{"formula": "AlICl6", "sg": "P21", "case": "Te substituting for Cl (site 6 of 6), 1 in 24", "xc": "LDA", "remark": "doubtful", "calculated largest spacing between adjacent energy levels near the Fermi level [eV]": 0.854}
{"formula": "IrRuS4", "sg": "P21/c", "xc": "PBEsol", "DOS near EF (about ±0.4 eV) [states/eV per atom]": 0.514, "G_VRH [GPa]": 120.6, "Hill-averaged Young's modulus [GPa]": 298.7, "maximum zone-centre phonon frequency ω_max of the modelled cell [cm-1]": 429.9, "mixing enthalpy with respect to Pa-3 IrS2 and Pa-3 RuS2 [meV atom⁻¹]": 1.129, "VRH Poisson's ratio": 0.239}
{"formula": "MoW4", "sg": "I4/m", "xc": "PBEsol", "DOS near EF (about ±0.4 eV) [states/eV per atom]": 0.533}
{"formula": "Al3IrLa", "case": "(100) surface slab, ≈9 Å thick, Al → In substitution at the outermost Al sites", "xc": "rev-vdW-DF2", "calculated Eg [eV]": 0.00}
{"formula": "C3Si2Zr", "sg": "Cm", "xc": "MACE-MPA-0 (machine-learned potential)", "compression modulus [GPa]": 182}
{"formula": "6R-TaS2", "sg": "R3m", "case": "F substituting for S (site 4 of 4), 1 in 16", "xc": "r2SCAN+D3(BJ)", "DOS near EF (about ±0.4 eV) [states/eV per atom]": 0.510}
{"formula": "EuSSe", "sg": "Cm", "xc": "r²SCAN", "remark": "doubtful: it includes the strain energy of another functional's geometry", "formation enthalpy [eV atom⁻¹]": -1.56}
{"formula": "Ba4Ge4MgZn3", "sg": "Imm2", "xc": "rev-vdW-DF2", "DOS near EF (about ±0.4 eV) [states/eV per atom]": 0.397}